DFT results

The recoil ejection of H from the surface of Si(110) with H beyond one per top Si atom, the excess being 6.4 per nm² (kick along the outward normal to the H atom, which has 1 H-Si bond to the surface and is outermost, 1.25 nm² cell at 0 K) was studied in DFT-r2SCAN (remark: Bader's method divides the host's own bonds unreliably), where its average net atomic charge (Bader) per Si atom bonded to it before the recoil is applied equals 1.92 e.